Compound  Symmetry  System  Functional  Remark  Total spin magnetic moment of the cell [μB]  Maximum site-projected spin moment [μB]
InGa₅AlAs₇  R3m, no. 160  neutral As vacancy (V_As) (site 4 of 7), 42-atom supercell  HSE06  doubtful  0.500  0.131